DFT results

| crystal | functional | remark | energy of adsorption from the free atom (negative for stable adsorption) [eV] |
|---|---|---|---|
| isolated Mo adatom on Cu(111) with 25% Ti in the top layer | PBEsol | the same calculation in r2SCAN+rVV10 missed its lab check on metal adatoms; the added element's arrangement is assumed | -3.789 |
| one Mo atom adsorbed on two Au monolayers grown pseudomorphically on Ru(0001) | r2SCAN+rVV10 | this method missed its lab check on metal adatoms; the added element's arrangement is assumed | -2.681 |